- Cu$_{4}$NbRu in F-43m: DFT (LDA) volume per atom 12.1 Å³/atom
- TaNbSi3C5 in P3m1, at 6 GPa: PET-OMat-S (machine-learned potential) volume per atom 11.7 Å³/atom